Simulation summary

With PBEsol+DMFT, we obtain for N4Ti4V (space group I4/m) a largest lasting moment of a d shell in the paramagnet of 0.647 μB, a largest instantaneous moment of a d shell of 1.956 μB and a mass enhancement of the quasiparticles of 1.446.

Calculations on CdCs2F4 (space group I4/mmm) with HSE06 yield a lattice constant a of 4.522 Å, a lattice constant c of 14.81 Å, a density of 4.982 g/cm³, a mean distance to the nearest neighbour of 2.457 Å and a mean distance from Cd to its 6 nearest neighbours of 2.246 Å.